Simulation summary

1. surface-hydroxylated (-111)-oriented monoclinic HfO$_2$ carrying 2.3 terminally bound and 2.3 bridged OH per nm², reaction Ru(tmm)(CO)3 → Ru(tmm)(CO)2* + CO (Ru(tmm)(CO)3 = tricarbonyl(trimethylenemethane)ruthenium) at a full inhibitor layer of (dimethylamino)trimethylsilane (bound by SiMe3(NMe2) + H* → SiC3H9* + C2H7N; 3.1 per nm²), less one molecule per cell,, cell footprint 1.31 nm², gas pressure set to 10 Pa: transition-state theory on ωB97M-V//r²SCAN+rVV10 (remark: not checked against measurements; the reference layer relaxed to a lower form; with estimated vibrations) log10(net TOF / s⁻¹) at 150 °C, without competing reactions -22.9, log10(net TOF / s⁻¹) at 250 °C, without competing reactions -18.7, log10(net TOF / s⁻¹) at 350 °C, without competing reactions -15.8
2. amorphous SiO$_2$ surface with an OH density of 4.1 nm⁻², reaction Ru(tmm)(CO)3 → Ru(tmm)(CO)2* + CO (Ru(tmm)(CO)3 = tricarbonyl(trimethylenemethane)ruthenium) at a full inhibitor layer of (dimethylamino)dimethyl(3,3,3-trifluoropropyl)silane (bound by SiMe2(C2H4CF3)(NMe2) + H* → SiC5H10F3* + C2H7N; 2.1 per nm²), less one molecule per cell,, cell footprint 1.45 nm², gas pressure set to 10 Pa: transition-state theory on ωB97M-V//r²SCAN+rVV10 (remark: not checked against measurements; one patch of a glass that a learned potential made; the slab has a lower form; with estimated vibrations) log10(net TOF / s⁻¹) at 150 °C, without competing reactions -13.0, log10(net TOF / s⁻¹) at 250 °C, without competing reactions -10.9, log10(net TOF / s⁻¹) at 350 °C, without competing reactions -9.4